Compound	Symmetry	Case	Theory	Remark	Surface energy γ [J/m²]
SrIn₅(101̄0) slab	P6/mmm, #191	4.5-Å-thick slab	PET-OMAD-S (machine-learned potential)	-	0.62
BaMnAs₂O₈(100) slab	C2/m, #12	8.1-Å-thick slab	r²SCAN+rVV10	not the ground state	1.54
MgLu₂TiO₆(112̄0) slab	R3̄, #148	8.1-Å-thick slab	HISS	doubtful: it includes the strain energy of another functional's geometry	1.23
MgZnTe₂(010) slab	Pna2₁, #33	4.4-Å-thick slab	r²SCAN+D3(BJ)-ATM	-	0.36
CaMgF4	C2/c	(001) surface, 7.8 Å film	r²SCAN	-	0.73
MgZn3Te4	P3m1	(11-20) surface, 4.3 Å film	PET-OMAD-S+D3(BJ) (machine-learned potential)	-	0.48
W₆Ni₇(101̄1) slab	R3̄m, #166	4.0-Å-thick slab	SevenNet-0 (machine-learned potential)	-	3.00
BeZnSe₂(010) slab	Pmc2₁, #26	13.2-Å-thick slab	MACE-MPA-0 (machine-learned potential)	-	0.34
Zn₂Ga₂Al₃(100) slab	C2/m, #12	17.1-Å-thick slab	BLYP	doubtful: it includes the strain energy of another functional's geometry	0.27
Sc₆RuP₂(101̄0) slab	P6̄2m, #189	12.4-Å-thick slab	HSE	doubtful: it includes the strain energy of another functional's geometry	0.84
LaRuCoB2	I-4m2	(100) surface, 5.6 Å film	HISS+SOC	doubtful: it includes the strain energy of another functional's geometry	2.50
WRh2	I41/amd	(001) surface, 11.5 Å film	SG4	doubtful: it includes the strain energy of another functional's geometry	3.58
Ni6SnTe2	I4mm	(100) surface, 7.5 Å film	r²SCAN	-	1.17
Ra₂GeO₄(001) slab	I4/mmm, #139	20.0-Å-thick slab	HSE12s	doubtful: it includes the strain energy of another functional's geometry	0.21
Sc₃CoIn₂(110) slab	P4/mmm, #123	6.7-Å-thick slab	GGA-PBEsol	-	1.33
Hf₃Zn₂(110) slab	P4/mmm, #123	4.6-Å-thick slab	WC	doubtful: it includes the strain energy of another functional's geometry	2.17
TlCdAsBr₆(112̄0) slab	P312, #149	3.5-Å-thick slab	GGA-PBEsol	-	0.14
Ag₃ZnIn₃(0001) slab	P6₃/mmc, #194	6.7-Å-thick slab	HISS	doubtful: it includes the strain energy of another functional's geometry	0.77
U2Ni2In	P4/mbm	(100) surface, 3.7 Å film	r²SCAN	doubtful	1.45
Pd₄Cu₃Al₂(101̄0) slab	P3̄m1, #164	10.9-Å-thick slab	GGA-PBEsol	-	1.94
NbNi2Zn3	P4/mmm	(110) surface, 8.1 Å film	HSE	doubtful: it includes the strain energy of another functional's geometry	1.73
HfZr₂MoC₄(010) slab	C2/m, #12	8.1-Å-thick slab	r²SCAN	doubtful: it includes the strain energy of another functional's geometry	3.07
PdAuSnBi	P3m1	(11-20) surface, 4.3 Å film	HSE	doubtful: it includes the strain energy of another functional's geometry	0.62
Mg3Ge2	P43212	(100) surface, 8.0 Å film	r²SCAN+SOC	doubtful: it includes the strain energy of another functional's geometry	0.63